With r²SCAN, we obtain for the (13-1) surface of Ca12Hf5GeO24 [P2/m] a surface energy per unit area of 1.10 J m⁻².
Calculations on the (10-11) surface of Mg3In4 [R-3] with r2SCAN+rVV10 yield a surface energy per unit area of 0.66 J m⁻².
Calculations on FeMnSi(210) [Pnma, no. 62] with r²SCAN yield a surface energy per unit area of 1.89 J m⁻².
With r2SCAN+rVV10, we obtain for SnInScHgS6(001) [P2/c, no. 13] a surface energy per unit area of 0.48 J m⁻².
With r2SCAN+rVV10, we obtain for the (102) surface of HgCdTe2 [I-42d] a surface energy per unit area of 0.31 J m⁻².
With r2SCAN+rVV10, we obtain for Bi3OTe3(21-31) [P6_3/m, no. 176] a surface energy per unit area of 0.40 J m⁻².
Calculations on the (01-12) surface of CaLaBiHfO6 [R3] with r²SCAN yield a surface energy per unit area of 0.81 J m⁻².
Calculations on IrSn5Ga19O40(20-1) [Cm, no. 8] with r²SCAN yield a surface energy per unit area of 0.91 J m⁻².
Calculations on the (111) surface of CaNbO3 [P-1] with r²SCAN yield a surface energy per unit area of 0.98 J m⁻².
With r²SCAN, we obtain for IrAl5Bi6Te6O36(10-11) [P321, no. 150] (remark: may be polar) a surface energy per unit area of 1.10 J m⁻².
Calculations on CuBSe2(112) [P-4m2, no. 115] with r2SCAN+rVV10 yield a surface energy per unit area of 0.31 J m⁻².
Calculations on the (10-1) surface of PdThSe2 [P21/c] with r²SCAN (remark: may be polar) yield a surface energy per unit area of 0.71 J m⁻².
With r2SCAN+rVV10, we obtain for SnK4Se4(111) [P-42_1c, no. 114] a surface energy per unit area of 0.36 J m⁻².
With r²SCAN, we obtain for La2PbS4(100) [I-42d, no. 122] (a different cut) (remark: may be polar) a surface energy per unit area of 0.73 J m⁻².
With r²SCAN, we obtain for NbTaK2O6(102) [P4mm, no. 99] a surface energy per unit area of 1.07 J m⁻².
With r²SCAN, we obtain for AlBeZnLiS4(101) [I-4, no. 82] (remark: may be polar) a surface energy per unit area of 0.93 J m⁻².
With r²SCAN, we obtain for Hf2GdRb3O4N2(10-1) [C2/m, no. 12] a surface energy per unit area of 0.58 J m⁻².
Calculations on ScS2H(01-13) [P3m1, no. 156] with r²SCAN yield a surface energy per unit area of 0.36 J m⁻².
With r²SCAN, we obtain for ordered GeTe0.25Se0.75(0001) [P3m1, no. 156] a surface energy per unit area of 0.04 J m⁻².
Calculations on WNa6SiS8(101) [I-4, no. 82] with r²SCAN yield a surface energy per unit area of 0.28 J m⁻².
Calculations on magnesium molybdate(001) [P-1, no. 2] with r²SCAN yield a surface energy per unit area of 0.23 J m⁻².
Calculations on the (001) surface of Ta3NbAs4 [Pmm2] with r²SCAN yield a surface energy per unit area of 2.14 J m⁻².
With r²SCAN, we obtain for Al2CuFe(111) [Fm-3m, no. 225] a surface energy per unit area of 1.85 J m⁻².
With r²SCAN, we obtain for CuMgLa(10-10) [P-62m, no. 189] a surface energy per unit area of 1.08 J m⁻².
Calculations on Ti3N(10-10) [P6_322, no. 182] with r²SCAN yield a surface energy per unit area of 2.39 J m⁻².
With r²SCAN, we obtain for Cd2Mg2Ba4SbAs3F4(112) [Cmm2, no. 35] a surface energy per unit area of 0.62 J m⁻².
Calculations on ScRbO2(101) [I-42d, no. 122] with r²SCAN yield a surface energy per unit area of 0.89 J m⁻².
With r2SCAN+U, we obtain for CrNaF6(110) [R-3, no. 148] a surface energy per unit area of 0.12 J m⁻².
With r²SCAN, we obtain for Cu2IrLa4Si3HCl(0001) [R3m, no. 160] a surface energy per unit area of 0.38 J m⁻².
Calculations on SrBa2As2(001) [P2_1/c, no. 14] with r²SCAN yield a surface energy per unit area of 0.51 J m⁻².
With r²SCAN, we obtain for the (211) surface of RhCuAl2 [Fm-3m] a surface energy per unit area of 1.77 J m⁻².
Calculations on Cd8HgAg15Ge7BSe32(10-1) [P1, no. 1] with r²SCAN yield a surface energy per unit area of 0.29 J m⁻².